Ir3O8Ru [Immm] | PBEsol | theoretical energy band gap: 0.0 eV
AsCHf2 [P6_3/mmc], ε_biax = -2% in the (0001) plane | r2SCAN | theoretical energy band gap: 0.0 eV
CdPb2SSe2 [I4mm] | PBEsol | theoretical energy band gap: 0.0 eV
Ir3Fe [Cmcm], +1% biaxial strain in the (001) plane | HSE06 | theoretical energy band gap: 0.0 eV
Si2Sn [P6/mmm] | optB86b-vdW | theoretical energy band gap: 0.0 eV
γ-Cl2Pd | MN15 | theoretical energy band gap: 4.2 eV
HgSSeZn [P2/m], lattice parameters set to CdZnSSe values | SOGGA11 | theoretical energy band gap: 0.0 eV
AgAl4CuNi6 [I4/mmm] | HSE06 | theoretical energy band gap: 0.0 eV
Ba3CdIn3Sr3Zn2 [Imm2] | HSE06 | theoretical energy band gap: 0.0 eV
FeSi-type CrGe, at a pressure of 9 GPa | HSE06 | theoretical energy band gap: 0.0 eV
InNbZn2 [P4/mmm] | optB88-vdW | theoretical energy band gap: 0.0 eV
Ni4S [I-42m], lattice parameters set to Pd4S values | PBEsol+DMFT | theoretical energy band gap: 0.0 eV